## pristine GaN(10-10), W atom (bonded to 6 F, and to N of the surface) of intact adsorbed WF6, coverage 1.01 per nm²
r²SCAN ΔSCF on r²SCAN+rVV10 geometries results
remark: not checked against measurements; partly dissociated, with a bond stretched by over 18%; less sure for a transition metal in a compound
initial-state contribution to the tungsten 4f7/2 chemical shift from tungsten with 6 bonded fluorine neighbours in WF6 vapour: -1.51 eV

## hydroxylated monoclinic HfO2(-111), with 2.3 terminal OH and 2.3 bridging OH per nm², W atom (in Cl5W; bonded to 5 Cl, and to O of the surface) of reacted WCl6 (split into Cl5W (on Hf and O) and Cl (on Hf)), coverage 0.76 per nm²
r²SCAN ΔSCF on r²SCAN+rVV10 geometries results
remark: not checked against measurements; other products may be lower; less sure for a transition metal in a compound
initial-state contribution to the tungsten 4f7/2 chemical shift from tungsten with 6 bonded chlorine neighbours in WCl6 vapour: -0.82 eV